Relaxed structures from a DFT study of Na on Zn's site at the perfect basal screw dislocation in ZnO (P63mc)

They can include metastable forms and reference structures, such as a clean host or a free molecule. Learned potentials proposed many of the starting structures, and made any amorphous part.

The defect in the perfect supercell (NaO288Zn287, net moment 0.8 μB), relaxed in r2SCAN:
576
Lattice="16.8108 -15.6338 0 16.8108 15.6338 0 0 0 12.941" pbc="T T T"
O 14.934 -11.057 -0.001
O 20.576 -11.027 0.001
Zn 18.679 -10.486 0
O 13.067 -8.453 -0.001
O 18.68 -8.479 0
O 24.29 -8.453 0.001
Zn 9.332 -7.826 -0.001
Zn 14.936 -7.828 -0.001
Zn 20.542 -7.848 0
O 20.547 -5.862 0
O 9.334 -5.848 0
O 14.937 -5.848 0
O 26.157 -5.848 0
Zn 7.464 -5.218 0.001
Zn 13.07 -5.224 0
Zn 18.679 -5.237 0
Zn 24.289 -5.223 0
O 18.679 -3.256 0
O 7.465 -3.242 0.001
O 13.072 -3.245 0.001
O 24.286 -3.245 0
O 29.886 -3.241 -0.001
Zn 3.75 -2.615 -0.001
Zn 9.331 -2.614 0.001
Zn 14.942 -2.626 0
Zn 20.546 -2.627 0
Zn 26.154 -2.617 -0.001
O 3.949 -0.705 0.002
O 9.347 -0.637 0.002
O 14.944 -0.647 0
O 20.545 -0.648 0
O 26.144 -0.639 -0.001
Zn 7.469 -0.016 0.003
Zn 13.077 -0.016 0.001
Zn 18.678 -0.022 0
Zn 24.277 -0.015 -0.001
O 7.478 1.968 0.001
O 13.078 1.963 0.001
O 18.678 1.957 0
O 24.278 1.964 -0.001
Zn 3.742 2.608 0.002
Zn 9.343 2.594 0.001
Zn 14.946 2.588 0
Zn 20.545 2.585 -0.001
O 9.346 4.573 0.001
O 14.946 4.566 0
O 20.546 4.562 0
O 26.145 4.572 -0.001
Zn 7.477 5.201 0.001
Zn 13.079 5.195 0.001
Zn 18.678 5.19 0
Zn 24.277 5.196 -0.001
O 13.077 7.172 0
O 18.678 7.165 0
O 24.279 7.173 0
Zn 9.346 7.807 0
Zn 14.946 7.795 0
Zn 20.543 7.8 0
O 14.942 9.768 0
O 20.544 9.774 0
Zn 13.084 10.416 0
Zn 18.679 10.423 0.001
O 18.679 12.396 0.001
O 15.865 -13.659 1.621
Zn 17.741 -13.027 1.62
O 12.133 -11.057 1.616
O 17.729 -11.028 1.64
Zn 15.866 -10.43 1.619
Zn 21.491 -10.428 1.625
O 10.266 -8.453 1.617
O 15.867 -8.448 1.617
O 21.489 -8.447 1.623
Zn 12.134 -7.828 1.617
Zn 17.746 -7.848 1.611
Zn 23.355 -7.827 1.618
O 6.538 -5.858 1.618
O 17.743 -5.862 1.617
O 12.135 -5.849 1.618
O 23.354 -5.848 1.618
Zn 10.267 -5.221 1.618
Zn 15.877 -5.232 1.618
Zn 21.482 -5.232 1.615
Zn 27.092 -5.22 1.618
O 4.676 -3.268 1.633
O 15.876 -3.252 1.618
O 21.482 -3.252 1.617
O 10.27 -3.243 1.618
O 27.087 -3.242 1.617
Zn 6.528 -2.608 1.62
Zn 12.137 -2.618 1.618
Zn 17.744 -2.628 1.617
Zn 23.349 -2.623 1.617
Zn 28.957 -2.613 1.617
O 6.585 -0.636 1.644
O 12.144 -0.64 1.619
O 17.744 -0.648 1.617
O 23.345 -0.644 1.617
O 28.942 -0.634 1.615
Zn 4.698 -0.012 1.62
Zn 10.276 -0.012 1.619
Zn 15.878 -0.02 1.617
Zn 21.477 -0.02 1.617
Zn 27.077 -0.01 1.616
Zn 32.674 -0.014 1.634
O 4.685 1.976 1.624
O 10.278 1.968 1.619
O 15.877 1.959 1.618
O 21.478 1.959 1.617
O 27.078 1.969 1.616
Zn 6.547 2.596 1.621
Zn 12.146 2.592 1.618
Zn 17.745 2.585 1.617
Zn 23.345 2.59 1.616
Zn 28.947 2.598 1.614
O 6.551 4.577 1.623
O 12.146 4.57 1.619
O 17.745 4.562 1.618
O 23.345 4.567 1.617
Zn 10.28 5.202 1.618
Zn 15.879 5.193 1.619
Zn 21.477 5.193 1.617
Zn 27.077 5.202 1.617
O 10.28 7.18 1.618
O 15.879 7.17 1.619
O 21.478 7.169 1.617
Zn 12.148 7.807 1.617
Zn 17.747 7.8 1.616
Zn 23.345 7.801 1.617
O 12.147 9.785 1.617
O 17.748 9.775 1.616
Zn 15.878 10.4 1.616
Zn 21.477 10.4 1.621
O 15.862 12.367 1.615
Zn 17.738 13.02 1.628
O 0.83 -0.7 1.79
O 18.68 -13.659 3.243
Zn 14.937 -13.039 3.235
O 14.931 -11.058 3.238
O 20.551 -11.056 3.239
Zn 13.067 -10.433 3.235
Zn 18.682 -10.429 3.241
O 13.068 -8.453 3.235
O 24.291 -8.451 3.237
O 18.682 -8.447 3.24
Zn 9.332 -7.826 3.235
Zn 14.937 -7.829 3.236
Zn 20.549 -7.827 3.237
O 9.335 -5.849 3.236
O 14.938 -5.849 3.236
O 20.549 -5.848 3.236
O 26.157 -5.847 3.235
Zn 7.465 -5.22 3.235
Zn 13.07 -5.224 3.235
Zn 18.677 -5.233 3.232
Zn 24.288 -5.223 3.236
O 18.678 -3.253 3.235
O 7.472 -3.244 3.239
O 13.072 -3.245 3.235
O 24.285 -3.245 3.235
O 29.886 -3.243 3.236
Zn 3.733 -2.609 3.229
Zn 9.336 -2.615 3.236
Zn 14.942 -2.624 3.234
Zn 20.546 -2.627 3.234
Zn 26.154 -2.617 3.235
O 3.744 -0.63 3.243
O 9.359 -0.638 3.245
O 14.944 -0.645 3.235
O 20.545 -0.648 3.234
O 26.145 -0.638 3.234
Zn 1.861 -0.013 3.247
Zn 13.078 -0.015 3.236
Zn 18.678 -0.021 3.234
Zn 24.278 -0.015 3.234
Zn 29.862 -0.004 3.24
O 7.484 1.977 3.243
O 13.078 1.964 3.236
O 18.678 1.957 3.235
O 24.278 1.964 3.234
O 29.873 1.975 3.235
Zn 3.734 2.594 3.23
Zn 9.35 2.599 3.238
Zn 14.946 2.589 3.235
Zn 20.544 2.587 3.234
Zn 26.145 2.595 3.233
O 9.35 4.578 3.238
O 14.946 4.566 3.236
O 20.545 4.565 3.235
O 26.145 4.573 3.234
Zn 7.481 5.203 3.239
Zn 13.08 5.199 3.235
Zn 18.677 5.192 3.235
Zn 24.276 5.198 3.235
O 13.079 7.176 3.235
O 18.677 7.169 3.236
O 24.277 7.176 3.237
Zn 9.347 7.808 3.236
Zn 14.948 7.801 3.237
Zn 20.546 7.795 3.236
O 14.946 9.776 3.239
O 20.548 9.768 3.24
Zn 13.083 10.414 3.235
Zn 18.681 10.401 3.237
O 18.688 12.367 3.247
Zn 14.949 13.026 3.228
O 31.712 -0.635 3.257
Zn 7.494 -0.002 3.253
Zn 32.691 -0.016 4.848
Zn 17.752 13.026 4.847
O 15.874 -13.665 4.851
Zn 17.742 -13.037 4.851
O 12.132 -11.057 4.853
O 17.742 -11.056 4.857
Zn 15.874 -10.435 4.851
Zn 21.485 -10.431 4.854
O 10.266 -8.453 4.853
O 15.873 -8.455 4.852
O 21.486 -8.452 4.855
Zn 12.134 -7.827 4.852
Zn 17.742 -7.829 4.853
Zn 23.353 -7.827 4.853
O 6.533 -5.849 4.854
O 12.136 -5.849 4.853
O 17.742 -5.85 4.854
O 23.353 -5.848 4.853
Zn 10.268 -5.221 4.853
Zn 15.874 -5.226 4.853
Zn 21.483 -5.225 4.853
Zn 27.091 -5.22 4.853
O 4.669 -3.24 4.855
O 10.273 -3.243 4.855
O 15.876 -3.247 4.853
O 21.482 -3.247 4.853
O 27.087 -3.243 4.853
Zn 6.535 -2.612 4.852
Zn 12.14 -2.619 4.854
Zn 17.745 -2.626 4.852
Zn 23.35 -2.621 4.852
Zn 28.956 -2.614 4.852
O 0.934 -0.635 4.885
O 6.546 -0.633 4.86
O 12.15 -0.641 4.856
O 17.745 -0.647 4.852
O 23.344 -0.642 4.851
O 28.935 -0.636 4.858
Zn 4.677 -0.004 4.853
Zn 10.285 -0.008 4.86
Zn 15.879 -0.019 4.852
Zn 21.476 -0.019 4.851
Zn 27.072 -0.009 4.855
O 4.675 1.976 4.854
O 10.281 1.97 4.857
O 15.878 1.96 4.852
O 21.477 1.96 4.851
O 27.076 1.97 4.852
Zn 6.541 2.601 4.854
Zn 12.148 2.595 4.854
Zn 17.746 2.586 4.852
Zn 23.344 2.591 4.851
Zn 28.944 2.599 4.854
O 6.545 4.58 4.856
O 12.148 4.573 4.855
O 17.746 4.564 4.853
O 23.345 4.568 4.852
Zn 10.282 5.204 4.855
Zn 15.879 5.195 4.854
Zn 21.477 5.194 4.854
Zn 27.076 5.203 4.852
O 10.281 7.182 4.854
O 15.879 7.171 4.854
O 21.479 7.171 4.855
Zn 12.149 7.809 4.853
Zn 17.746 7.8 4.854
Zn 23.343 7.808 4.852
O 12.147 9.786 4.853
O 17.745 9.775 4.856
Zn 15.882 10.417 4.852
Zn 21.475 10.418 4.852
O 15.88 12.393 4.85
O 18.683 -13.651 6.47
Zn 14.94 -13.042 6.468
O 14.937 -11.061 6.469
O 20.551 -11.053 6.472
Zn 13.072 -10.433 6.469
Zn 18.68 -10.433 6.47
O 13.069 -8.454 6.469
O 18.68 -8.452 6.47
O 24.29 -8.451 6.471
Zn 9.332 -7.825 6.47
Zn 14.939 -7.83 6.469
Zn 20.548 -7.83 6.471
O 14.939 -5.851 6.47
O 9.333 -5.847 6.471
O 20.548 -5.85 6.471
O 26.156 -5.847 6.47
Zn 7.465 -5.218 6.471
Zn 13.071 -5.224 6.471
Zn 18.679 -5.227 6.471
Zn 24.287 -5.223 6.471
O 7.47 -3.24 6.472
O 13.074 -3.246 6.471
O 18.679 -3.248 6.471
O 24.284 -3.245 6.47
O 29.891 -3.241 6.47
Zn 3.733 -2.61 6.471
Zn 9.337 -2.615 6.471
Zn 14.943 -2.622 6.471
Zn 20.547 -2.623 6.47
Zn 26.152 -2.618 6.47
O 3.748 -0.631 6.473
O 9.346 -0.636 6.473
O 14.948 -0.643 6.471
O 20.545 -0.644 6.47
O 26.138 -0.64 6.469
O 31.748 -0.633 6.469
Zn 1.882 0.003 6.471
Zn 7.478 -0.005 6.473
Zn 13.083 -0.013 6.472
Zn 18.677 -0.02 6.47
Zn 24.273 -0.013 6.47
Zn 29.884 -0.01 6.47
O 7.477 1.974 6.473
O 13.08 1.965 6.471
O 18.678 1.958 6.47
O 24.276 1.965 6.469
O 29.879 1.97 6.468
Zn 3.74 2.601 6.471
Zn 9.344 2.599 6.472
Zn 14.948 2.589 6.471
Zn 20.545 2.586 6.47
Zn 26.141 2.597 6.468
O 9.346 4.577 6.472
O 14.946 4.566 6.471
O 20.545 4.563 6.47
O 26.142 4.575 6.469
Zn 7.478 5.205 6.472
Zn 13.082 5.201 6.471
Zn 18.679 5.193 6.47
Zn 24.275 5.201 6.47
O 13.081 7.179 6.471
O 18.68 7.17 6.471
O 24.276 7.179 6.47
Zn 9.347 7.809 6.471
Zn 14.949 7.808 6.471
Zn 20.545 7.807 6.47
O 14.948 9.785 6.47
O 20.546 9.783 6.471
Zn 13.082 10.416 6.471
Zn 18.677 10.414 6.471
O 18.68 12.388 6.471
Zn 14.951 13.024 6.47
O 15.873 -13.665 8.085
Zn 17.74 -13.036 8.087
O 12.131 -11.056 8.084
O 17.741 -11.055 8.083
Zn 15.874 -10.435 8.087
Zn 21.485 -10.431 8.09
O 10.266 -8.453 8.087
O 15.873 -8.454 8.086
O 21.486 -8.452 8.087
Zn 12.134 -7.827 8.086
Zn 17.741 -7.829 8.087
Zn 23.353 -7.827 8.089
O 6.533 -5.849 8.088
O 12.135 -5.849 8.088
O 17.742 -5.849 8.087
O 23.353 -5.848 8.088
Zn 10.268 -5.221 8.088
Zn 15.874 -5.226 8.088
Zn 21.483 -5.225 8.088
Zn 27.091 -5.221 8.088
O 4.669 -3.24 8.088
O 10.272 -3.243 8.088
O 15.876 -3.247 8.089
O 21.482 -3.247 8.088
O 27.086 -3.243 8.087
Zn 6.535 -2.612 8.091
Zn 12.14 -2.619 8.089
Zn 17.745 -2.626 8.089
Zn 23.35 -2.62 8.088
Zn 28.956 -2.613 8.087
O 0.933 -0.635 8.056
O 6.545 -0.633 8.087
O 12.149 -0.641 8.087
O 17.745 -0.647 8.089
O 23.344 -0.642 8.088
O 28.934 -0.636 8.078
Zn 4.675 -0.004 8.093
Zn 10.285 -0.008 8.086
Zn 15.879 -0.019 8.09
Zn 21.476 -0.018 8.089
Zn 27.072 -0.009 8.084
Zn 32.69 -0.017 8.093
O 4.674 1.976 8.089
O 10.28 1.97 8.088
O 15.878 1.96 8.089
O 21.478 1.96 8.088
O 27.075 1.97 8.085
Zn 6.54 2.601 8.089
Zn 12.148 2.595 8.088
Zn 17.746 2.586 8.088
Zn 23.344 2.591 8.087
Zn 28.943 2.599 8.082
O 6.544 4.58 8.088
O 12.148 4.573 8.088
O 17.746 4.564 8.088
O 23.345 4.568 8.087
Zn 10.282 5.204 8.088
Zn 15.879 5.194 8.088
Zn 21.477 5.194 8.087
Zn 27.076 5.203 8.086
O 10.281 7.182 8.088
O 15.879 7.17 8.087
O 21.479 7.171 8.085
Zn 12.149 7.808 8.089
Zn 17.746 7.8 8.087
Zn 23.343 7.808 8.088
O 12.147 9.786 8.087
O 17.744 9.774 8.085
Zn 15.882 10.417 8.09
Zn 21.475 10.417 8.09
O 15.88 12.392 8.09
Zn 17.751 13.026 8.094
O 18.678 -13.658 9.696
Zn 14.934 -13.039 9.7
O 14.93 -11.057 9.699
O 20.55 -11.056 9.704
Zn 13.066 -10.432 9.703
Zn 18.681 -10.428 9.699
O 13.067 -8.453 9.704
O 24.29 -8.452 9.705
O 18.682 -8.446 9.7
Zn 9.332 -7.826 9.705
Zn 14.937 -7.828 9.703
Zn 20.549 -7.827 9.704
O 9.334 -5.848 9.706
O 14.938 -5.849 9.704
O 20.549 -5.848 9.705
O 26.156 -5.848 9.706
Zn 7.465 -5.22 9.708
Zn 13.07 -5.224 9.706
Zn 18.677 -5.234 9.709
Zn 24.288 -5.223 9.706
O 18.678 -3.253 9.707
O 7.471 -3.244 9.706
O 13.072 -3.245 9.707
O 24.285 -3.245 9.705
O 29.885 -3.244 9.704
Zn 3.731 -2.609 9.712
Zn 9.336 -2.615 9.706
Zn 14.942 -2.624 9.707
Zn 20.546 -2.627 9.707
Zn 26.154 -2.617 9.705
O 3.742 -0.63 9.703
O 9.357 -0.638 9.701
O 14.944 -0.645 9.707
O 20.545 -0.648 9.706
O 26.144 -0.638 9.705
O 31.709 -0.635 9.681
Zn 1.859 -0.01 9.696
Zn 7.492 -0.002 9.694
Zn 13.078 -0.015 9.707
Zn 18.678 -0.021 9.707
Zn 24.277 -0.014 9.706
Zn 29.861 -0.004 9.698
O 7.483 1.977 9.702
O 13.078 1.964 9.706
O 18.678 1.957 9.706
O 24.278 1.964 9.704
O 29.871 1.976 9.701
Zn 3.733 2.594 9.713
Zn 9.349 2.599 9.706
Zn 14.946 2.588 9.706
Zn 20.545 2.587 9.705
Zn 26.145 2.595 9.704
O 9.349 4.577 9.705
O 14.946 4.566 9.706
O 20.545 4.565 9.705
O 26.144 4.574 9.704
Zn 7.48 5.203 9.705
Zn 13.079 5.198 9.707
Zn 18.677 5.192 9.706
Zn 24.276 5.199 9.704
O 13.079 7.175 9.706
O 18.677 7.168 9.706
O 24.277 7.176 9.704
Zn 9.347 7.808 9.706
Zn 14.948 7.801 9.704
Zn 20.546 7.794 9.704
O 14.946 9.775 9.701
O 20.548 9.767 9.702
Zn 13.083 10.415 9.706
Zn 18.681 10.399 9.705
O 18.688 12.365 9.694
Zn 14.949 13.027 9.711
O 0.828 -0.705 11.149
O 15.863 -13.658 11.314
Zn 17.739 -13.026 11.32
O 12.132 -11.056 11.322
O 17.728 -11.026 11.3
Zn 15.865 -10.429 11.319
Zn 21.49 -10.428 11.319
O 10.266 -8.453 11.322
O 15.867 -8.447 11.321
O 21.489 -8.447 11.319
Zn 12.134 -7.828 11.322
Zn 17.746 -7.849 11.329
Zn 23.355 -7.827 11.324
O 6.538 -5.858 11.324
O 17.743 -5.862 11.324
O 12.135 -5.849 11.323
O 23.354 -5.848 11.324
Zn 10.267 -5.221 11.324
Zn 15.878 -5.233 11.323
Zn 21.482 -5.232 11.327
Zn 27.092 -5.22 11.323
O 4.675 -3.268 11.309
O 15.876 -3.252 11.324
O 21.482 -3.251 11.324
O 10.269 -3.243 11.325
O 27.087 -3.242 11.322
Zn 6.528 -2.609 11.323
Zn 12.137 -2.618 11.324
Zn 17.744 -2.628 11.325
Zn 23.349 -2.623 11.323
Zn 28.957 -2.613 11.322
O 6.583 -0.636 11.303
O 12.144 -0.64 11.324
O 17.744 -0.649 11.324
O 23.345 -0.643 11.322
O 28.94 -0.635 11.323
Zn 4.696 -0.011 11.325
Zn 10.276 -0.012 11.326
Zn 15.878 -0.02 11.325
Zn 21.477 -0.02 11.323
Zn 27.076 -0.01 11.323
Zn 32.673 -0.012 11.304
O 4.683 1.976 11.319
O 10.278 1.968 11.324
O 15.877 1.959 11.324
O 21.478 1.959 11.323
O 27.078 1.969 11.322
Zn 6.545 2.596 11.324
Zn 12.145 2.591 11.324
Zn 17.745 2.585 11.323
Zn 23.345 2.59 11.322
Zn 28.947 2.598 11.322
O 6.55 4.577 11.321
O 12.146 4.569 11.323
O 17.745 4.562 11.323
O 23.345 4.567 11.322
Zn 10.279 5.202 11.326
Zn 15.879 5.193 11.323
Zn 21.477 5.193 11.324
Zn 27.077 5.202 11.322
O 10.28 7.18 11.324
O 15.879 7.169 11.322
O 21.478 7.169 11.324
Zn 12.148 7.807 11.324
Zn 17.747 7.8 11.325
Zn 23.345 7.801 11.323
O 12.147 9.785 11.323
O 17.748 9.774 11.326
Zn 15.877 10.4 11.325
Zn 21.477 10.399 11.321
O 15.861 12.365 11.324
Zn 17.738 13.018 11.311
O 18.679 -13.442 12.939
Zn 14.946 -13.041 12.939
Zn 13.069 -10.433 12.939
O 31.741 -0.631 12.939
Na 1.874 -0.015 12.938
Zn 29.881 -0.007 12.939
O 29.879 1.973 12.938
Zn 26.145 2.594 12.939
Zn 14.952 13.024 12.939
